Calculated properties

Q: What does HSE06-D3(BJ)//r2SCAN+rVV10 with a ωB97M-V cluster correction give for the etch step (*O)SiF3 + HF(g) + NH3(g) → *OH + NH3(g) + SiF4(g) (HF breaking the last Si-O back bond, with NH3 as the proton's relay; once the site has reacted with 2 HF) on α-cristobalite SiO2(101) with 4.9 NH2 per nm² (1.63 nm² cell) (remark: r2SCAN+rVV10 missed its lab check on barriers; a better way to the gas may need less; the surface is metastable, as it has a lower form)?
A: The effective barrier (largest energy rise from an earlier to a later state along the pathway, including desorption) is 1.78 eV.